Calculated properties

r2SCAN+rVV10 predicts that C14H14O4 (space group P-1) has an E_hull of 174 meV atom⁻¹, a cohesive energy per atom of 5.04 eV/atom and a crystal density of 1.55 g/cc.